According to LDA, Gd/Ta co-doped tetragonal HfO2 (P42/nmc) with 3.12% Gd and 3.12% Ta on the cation sites (no applied stress, one SQS realization with cell contents Hf30GdTaO64) (remark: not checked against measurements) has a shortest axis of the pseudocubic unit cell of 5.010 Å, a bpc (apc ≤ bpc ≤ cpc) of 5.016 Å and a largest pseudocubic lattice parameter of 5.110 Å. At the LDA level, tetragonal (P42/nmc) ZrO2 with Gd on 12.5% of the cation sites and compensating vacancies on 3.12% of the O sites (clamped to the polar phase's (001) plane at -2% biaxial strain, in its own lowest orientation, one quasi-random Zr28Gd4O62 cell) (remark: not checked against measurements) shows a shortest axis of the pseudocubic unit cell of 4.963 Å, a bpc (apc ≤ bpc ≤ cpc) of 5.121 Å and a largest pseudocubic lattice parameter of 5.124 Å.